Simulation summary

Task: estimate the PBEsol+D3(BJ) result for B5P2AsBi2 (space group C2) (pressure: 10 GPa).
Answer: calculated E_gap 0.8 eV

In experiments on unstrained Cu3N (anti-ReO3, Pm-3m), the optical gap is 1.92 eV (UV-vis absorption).
Task: estimate the PBEsol+U result for cubic Cu3N ((001) biaxial strain, ε∥ = +2.25%, ε⊥ = 0).
Answer: calculated E_gap 0.5 eV

Q: What does HISS give for Sr2CdBi2 (space group Cmc21)?
A: The calculated E_gap is 0.7 eV.

Task: estimate the HSEsol result for Au4CuIn (space group P3m1).
Answer: calculated E_gap 0.0 eV

Task: estimate the PBEsol0 result for Zr2PbGeS6Se2 (space group Cm) (pressure: 6 GPa).
Answer: calculated E_gap 1.4 eV

Q: What does GW (G0W0@HSE06) give for half-Heusler TiPtGe (space group F-43m) (+1.5% strain along [110], no Poisson relaxation)?
A: The calculated E_gap is 1.4 eV.

Q: What does r2SCAN+D3(BJ)-ATM give for K2OsO2Cl4 (space group I4/mmm)?
A: The calculated E_gap is 2.0 eV.

Task: estimate the evGW@r2SCAN result for CsRbLi4BiSb (space group Pmm2).
Answer: calculated E_gap 1.6 eV

Task: estimate the HSE06 hybrid DFT result for ordered KVBr2.5Cl0.5 (space group Amm2) (in the unit cell of Rb2V2Br5Cl).
Answer: calculated E_gap 3.2 eV

Q: What does HSEsol give for Cu2SiSe3 (space group Imm2) (pressure: 0.5 GPa) (remark: doubtful)?
A: The calculated E_gap is 0.6 eV.

Q: What does HSE06 hybrid DFT give for Sn3PtS7Te (space group R3m)?
A: The calculated E_gap is 1.1 eV.

As measured, InS (β, orthorhombic, Pnnm) has a band gap of 2.07 eV (indirect).
Task: estimate the HSE06 hybrid DFT result for InS (space group I4/mmm).
Answer: calculated E_gap 0.5 eV